First-principles data

Within r2SCAN ΔSCF on r2SCAN+rVV10 geometries, a surface Hf atom (bonded to 3 O and 4 F, and to O of the adsorbate; 2.2 Å below the adsorbate-free surface's top heavy atom) beside intact adsorbed Mo(CO)6 on fluorinated m-HfO₂(1̄11) slab with 18.3 F atoms per nm² of surface (adsorbate coverage of 0.76 per nm²) (remark: its lab check passed, but had no case like this; the surface is metastable, as it has a lower form; a bond of the surface opens; less sure, as electrons probably drifted into a level that the hole pulls down; less sure for a transition metal in a compound) is found to have a core-level Hf 4f7/2 binding-energy shift (relative to the substrate's own line) of 0.90 eV and a final-state (screening) part of the Hf 4f7/2 shift (relative to the substrate's own line) of 0.08 eV.

Within r2SCAN-D4//ωB97X-D3(BJ), the gas-phase dissociation CuCl(OH2) → CuCl + H2O (remark: not checked against measurements) is found to have a bond dissociation energy at 0 K of 1.34 eV.

The reaction AsH3(g) → AsH2* + H* (dissociative adsorption; AsH2 goes to the Si atom and H to the Ge atom) at the two atoms of one dimer (bare Si and bare Ge) on otherwise H-terminated Si(001)-(2×1) (cell cross-section 2.36 nm² parallel to the surface) was studied in transition-state theory on ωB97M-V//r2SCAN+rVV10 with a CCSD(T) cluster correction (remark: r2SCAN+rVV10 missed its lab check on barriers), where its log10 of the rate of crossing the barrier in s⁻¹ (from the gas at 1 Torr, per free site, 400 °C) equals 3.3, its log10 of the rate of crossing the barrier in s⁻¹ (from the gas at 1 Torr, per free site, 600 °C) equals 3.1, its log10 of the rate of crossing the barrier in s⁻¹ (from the gas at 1 Torr, per free site, 800 °C) equals 3.1, its log10 of the rate of crossing the barrier in s⁻¹ (from the gas at 1 Torr, per free site, 1000 °C) equals 3.1, its log10 of the rate constant of crossing the barrier in s⁻¹ (from the adsorbed state, 400 °C) equals 7.7 and its log10 of the rate constant of crossing the barrier in s⁻¹ (from the adsorbed state, 600 °C) equals 8.8.

Within rev-vdW-DF2//r2SCAN+rVV10, tricarbonyl(cycloheptatriene)molybdenum adsorbed on a full inhibitor layer of trimethoxy(propyl)silane (bound by Si(nPr)(OMe)3 + H* → SiC5H13O2* + CH4O; 2.8 per nm²), less one molecule per cell, on amorphous SiO₂ film surface with an areal OH density of 4.1/nm² (cell footprint 1.45 nm²) (remark: not checked against measurements; one patch of a glass that a learned potential made; the slab has a lower form) is found to have a molecular adsorption energy (negative if bound) of -0.87 eV.

Within PBE0-D3(BJ), the gas-phase reaction MoCl4(NCMe)2 + H2 → MoHCl3(NCMe)2 + HCl (NCMe: acetonitrile) (remark: not checked against measurements; oxidative addition wasn't searched) is found to have an activation enthalpy at 298 K (one step, from separated reactants) of 125.9 kJ/mol and an activation entropy at 298 K and 1 bar (one step, from separated reactants) of -115 J/(mol K).

the reaction Ru(EtCp)2* + H* → Ru(EtCp)* + EtCpH* on Al-terminated RuAl(100) (EtCpH: 1-ethylcyclopentadiene) was studied in harmonic transition-state theory on r2SCAN+rVV10//rev-vdW-DF2 (remark: the same calculation in rev-vdW-DF2 missed its lab check on barriers; only an estimate, as no saddle converged), where its log10 of the forward rate constant in s⁻¹ (200 °C, per site at unit coverages) equals -11.6, its log10 of the forward rate constant in s⁻¹ (300 °C, per site at unit coverages) equals -7.4, its log10 of the forward rate constant in s⁻¹ (400 °C, per site at unit coverages) equals -4.5 and its log10 of the backward rate constant in s⁻¹ (300 °C, per site at unit coverages) equals -20.1.

Ce on a lattice site (Ce_C) in carbon [Fd3̄m, cubic] (charge-neutral) was studied in r2SCAN + T-matrix and Boltzmann transport (remark: this method missed its lab check), where its threshold defect concentration (lowering the lattice thermal conductivity at 300 K by 10%) equals 1.2e+18 cm⁻³ and its threshold defect concentration (lowering the lattice thermal conductivity at 300 K by 50%) equals 1.5e+19 cm⁻³.

Within binary-encounter-Bethe (BEB) theory on Hartree-Fock orbitals with an ωB97M-V threshold, gaseous GaClI (name: chloroiodogallium) (remark: not checked against measurements) is found to have a total electron-impact ionization cross section at 10 eV of 0.153 Å², a total electron-impact ionization cross section at 12 eV of 0.878 Å², a total electron-impact ionization cross section at 15 eV of 2.77 Å², a total electron-impact ionization cross section at 20 eV of 5.67 Å², a total electron-impact ionization cross section at 30 eV of 8.91 Å² and a total electron-impact ionization cross section at 50 eV of 11.0 Å².

the gas-phase dissociative ionization e⁻ + AlMe(SiMe3) → Al(SiMe3) + CH3⁺ + 2 e⁻ was studied in ωB97M-V//ωB97X-D3(BJ) (remark: not checked against measurements), where its thermochemical threshold energy at 0 K equals 11.87 eV.

the gas-phase dissociation Al2Cl6 → AlCl3 + AlCl3 was studied in ωB97M-V//ωB97X-D3(BJ) (remark: not checked against measurements), where its bond dissociation energy at 0 K equals 1.34 eV.

An In atom (bonded to 6 O at 2.12 to 2.24 Å) in non-crystalline In–Ga–Zn oxide with [In]:[Ga]:[Zn] = 4:1:1 (non-defective cell, melt-quench realization 2) was studied in LAK on r2SCAN geometries (remark: such values missed their lab check, which had only other elements; a learned potential made the glass), where its quadrupole coupling C_Q of ¹¹⁵In equals 136 MHz.

Within rev-vdW-DF2//r2SCAN+rVV10, the reaction SiH2Cl2(g) → SiH2Cl* + Cl* (dissociative adsorption) at the two atoms of one dimer (bare Ge and bare Ge) on otherwise H-covered Si0.75Ge0.25(001)-2×1, strained to the lattice of Si (−1.0%) (2.36 nm² cell) (remark: r2SCAN+rVV10 missed its lab check on barriers; one random arrangement of the alloy) is found to have an activation barrier (from the adsorbed state) of 0.43 eV, a transition-state energy (relative to the separated reactants) of 0.04 eV, a reverse barrier of 1.42 eV and an overall barrier (largest rise from any state to a later one) of 0.43 eV.